Task: estimate the r²SCAN+SOC result for orthorhombic La4Se3S3 (space group #26).
Answer: mean electron mass 0.48 electron masses

Q: What does DD-PBE0 give for tetragonal Rb2SeBr4 (space group #139)?
A: The calculated band gap is 4.30 eV.

Task: estimate the TM result for tetragonal Au5AgSi (space group #123) (remark: doubtful: it includes the strain energy of another functional's geometry).
Answer: energy of formation -0.03 eV per atom

Q: What does optB88-vdW give for rhombohedral WRu3Ge4 (space group #146)?
A: The volume is 15.1 Å³ per atom.